Calculated properties

Task: estimate the r²SCAN+U+rVV10 shifted to the HSE06 gap result for GeVI4 (C2/m, no. 12).
Answer: refractive index at 589 nm nearly parallel to a* 2.57, index of refraction at 589 nm for light polarized 7° from the c-axis 2.74 and refractive index nb at 589 nm 2.75

Q: What does r²SCAN shifted to the HSE06 gap give for CeHf7O16 (P-1)?
A: The index of refraction at 589 nm for light polarized 38° from the c-axis is 2.08, the refractive index at 589 nm in a direction 39° from the a axis is 2.13 and the refractive index at 589 nm in a direction 37° from the b axis is 2.15.

Q: What does r²SCAN+rVV10 shifted to the HSE06 gap give for C10H13ClN2O4S (C2/m)?
A: The refractive index nb at 589 nm is 1.54, the refractive index at 589 nm in a direction 8° from the a axis is 1.78 and the principal refractive index at 589 nm (axis nearly normal to the ab plane) is 1.90.

Q: What does r²SCAN shifted to the HSE06 gap give for UTiNb2O10 (Fddd, no. 70)?
A: The a-axis refractive index at 589 nm is 2.15, the refractive index nb at 589 nm is 2.17 and the n (E ∥ c, λ = 589 nm) is 2.16.